Simulation summary

Task: estimate the HSE06 on r2SCAN geometries result for an O atom (bonded to 4 In; 3.48 Å from the defect) at interstitial H (charge -1; as a hydroxyl; nearest metals In at 2.4 Å, In at 2.6 Å, In at 2.6 Å, In at 2.9 Å and In at 2.9 Å) in amorphous In2O3 (remark: such values missed their lab check; a learned potential made the glass; it may ionize in a larger cell; metals trap two of the electrons, and in HSE06 such forms are almost never as stable as charge +1; includes a lasting rearrangement of the glass).
Answer: nuclear quadrupole coupling constant C_Q of ¹⁷O 2.68 MHz

Q: What does HSE06 on r2SCAN geometries give for an O atom (bonded to 2 In and 2 Zn at 1.96 to 2.26 Å) in amorphous InGaZnO_x (In/Ga/Zn molar ratio 2/1/2) (quenched sample no. 5, free of defects) (remark: such values missed their lab check; a learned potential made the glass)?
A: The nuclear quadrupole coupling constant C_Q of ¹⁷O is -3.26 MHz.

Q: What does HSE06 on r2SCAN geometries give for an O atom (bonded to 3 In and 1 Ga; 3.62 Å from the defect) at an O vacancy (charge 0; the missing O was bonded to 2 In and 2 Ga; nearest metals Ga at 1.3 Å, In at 1.9 Å, In at 2.2 Å, Ga at 2.6 Å and Ga at 3.6 Å) in indium gallium oxide (amorphous, 1 In per 1 Ga) (remark: such values missed their lab check; a learned potential made the glass)?
A: The nuclear quadrupole coupling constant C_Q of ¹⁷O is -4.11 MHz.

Q: What does r2SCAN give for an O atom (bonded to 2 Ga and 1 Zn at 1.81 to 2.07 Å) in amorphous InGaZnO_x (In/Ga/Zn molar ratio 1/4/1) (quenched sample no. 3, free of defects) (remark: such values missed their lab check; a learned potential made the glass)?
A: The nuclear quadrupole coupling constant C_Q of ¹⁷O is 6.06 MHz and the η (EFG) is 0.20.

Q: What does LAK on r2SCAN geometries give for an O atom (bonded to 2 In and 1 Ga; 3.35 Å from the defect) at an O vacancy (charge +2; the missing O was bonded to 1 In, 2 Ga and 1 Zn; nearest metals In at 2.3 Å, Zn at 2.4 Å, Ga at 2.6 Å, Ga at 2.7 Å and Ga at 3.1 Å) in amorphous In-Ga-Zn oxide (In:Ga:Zn = 3:2:1) (remark: such values missed their lab check; a learned potential made the glass)?
A: The nuclear quadrupole coupling constant C_Q of ¹⁷O is -3.13 MHz.

Q: What does HSE06 on r2SCAN geometries give for an O atom (bonded to 2 Ga and 1 Zn; 3.85 Å from the defect) at an O vacancy with one H 2.1 Å away (charge -1; as H on metal; the missing O was bonded to 3 Ga; the metals nearest to the vacant site are Ga at 1.5 Å, Ga at 1.6 Å, Ga at 2.1 Å, Ga at 3.2 Å and Zn at 3.3 Å) in gallium zinc oxide (amorphous, 5 Ga per 1 Zn) (remark: such values missed their lab check; a learned potential made the glass; metals trap two of the electrons)?
A: The nuclear quadrupole coupling constant C_Q of ¹⁷O is -5.59 MHz.

Q: What does r2SCAN give for an O atom (bonded to 2 In and 1 Ga; 1.98 Å from the defect) at interstitial H (charge +1; as a hydroxyl; nearest metals In at 2.6 Å, Ga at 2.7 Å, In at 2.7 Å, In at 3.3 Å and In at 3.4 Å) in amorphous In-Ga-Zn oxide (In:Ga:Zn = 10:1:1) (remark: such values missed their lab check; a learned potential made the glass; includes a lasting rearrangement of the glass)?
A: The nuclear quadrupole coupling constant C_Q of ¹⁷O is 3.52 MHz and the η (EFG) is 0.59.

Q: What does r2SCAN give for an O atom (bonded to 2 Ga and 1 Zn at 1.78 to 1.95 Å) in gallium zinc oxide (amorphous, 2 Ga per 1 Zn) (quenched sample no. 6, free of defects) (remark: such values missed their lab check; a learned potential made the glass)?
A: The nuclear quadrupole coupling constant C_Q of ¹⁷O is 4.83 MHz and the η (EFG) is 0.78.